{"formula": "V_O near the a-HfO2/a-InGaZnO4 interface", "case": "1.5 Å into the amorphous HfO2 from interface 2, total charge 0, reaction: the O vacancy + H2 → 2 H on its cations", "xc": "HISS + transition-state theory with a kT/h prefactor", "remark": "one path at one site in one model; the reactants have a lower arrangement; not checked against measurements", "log10(kf/s⁻¹) with zero-point energy correction at 125 °C": 7.0, "log10(kf/s⁻¹) with zero-point energy correction at 400 °C": 9.7}